Simulation summary

When one Se atom on free-standing monolayer h-BN with a four-atom hole (one N and its three neighbours) is calculated with HSE06-D3(BJ) on r2SCAN+rVV10 geometries (remark: barely checked against measurements; bonds of the sheet break open), the energy relative to an adatom on the pristine sheet (at its deepest site) is -5.58 eV.